Simulation summary

With r2SCAN+rVV10, we obtain for Cs2NaAcI6 (Fm-3m) an energy above hull of 69 meV/atom, a cohesive energy of 3.23 eV/atom, a density of 4.31 g/cm³ and a formation energy with spin-orbit coupling of -1.694 eV/atom.
With r2SCAN, we obtain for VMoRhPt (#47) an elastic constant (C11) of 392 GPa, an elastic constant (C12) of 248 GPa, an elastic constant (C13) of 185 GPa, an elastic constant (C22) of 400 GPa, an elastic constant (C23) of 185 GPa and an elastic constant (C33) of 468 GPa.
Calculations on SrAg6Zn6 (#71) with r2SCAN yield a resistivity times mean free path along worst axis of 13.1 ×10⁻¹⁶ Ω m².
Calculations on K2Ti2Se5 (#15) with r2SCAN+rVV10 yield an electrons per atom (filled shells, K 3p) of 6.0, a band centre from the valence band top (filled shells, K 3p) of -13.20 eV, an electrons per atom (filled shells, Ti 3d) of 2.6, a band centre from the valence band top (filled shells, Ti 3d) of -2.09 eV, an electrons per atom (filled shells, Se 4p) of 4.7 and a band centre from the valence band top (filled shells, Se 4p) of -1.91 eV.
Calculations on Sc4Ga2O (#11) with r2SCAN yield a width of hyperbolic range of 0.00 eV and a mean interband ε2 from 800 to 2500 nm of 32.
With r2SCAN, we obtain for Sr2Ag4Zn3Ga (P-4m2) an interband ε2 (3 eV) of 3.3 and an interband ε2 (5 eV) of 3.6.
With r2SCAN, we obtain for Ti3Pd4Sn2 (#164) a colour CIELAB (L*) of 75, a colour CIELAB (a*) of -1, a colour CIELAB (b*) of 1 and a colour CIELAB (C*) of 2.
With r2SCAN+rVV10, we obtain for BaAgInSe3 (#11) an electron density of states mass of 0.18 m_e, an effective density of conduction states at 300 K of 1.9e+18 per cm³, a distance to the next conduction band of 0.38 eV, a hole mass of 0.90 m_e, a hole density of states mass of 1.6 m_e and an effective density of valence states at 300 K of 5.2e+19 per cm³.
With r2SCAN, we obtain for Zr8Ge2C3N3 (#164) a width of hyperbolic range of 0.00 eV and a mean interband ε2 from 800 to 2500 nm of 39.
With r2SCAN, we obtain for V5Cr4 (#139) a states at the Fermi level per eV per atom of its element (V 3d) of 0.89 and a states at the Fermi level per eV per atom of its element (Cr 3d) of 0.59.
With r2SCAN shifted to the HSE06 gap, we obtain for BaZrN2 (P4/nmm) a refractive index at 589 nm (across c) of 2.94 and a refractive index at 589 nm (along c) of 2.83.
With r2SCAN+U, we obtain for CuTi3Sn2(PO4)6 (#1) a bulk over shear modulus of 1.91, a longitudinal sound speed of 4.91 km/s, a transverse sound speed of 2.73 km/s, a mean sound speed of 3.04 km/s, a Debye temperature of 385 K and a minimum lattice thermal conductivity of 1.0 W/(m K).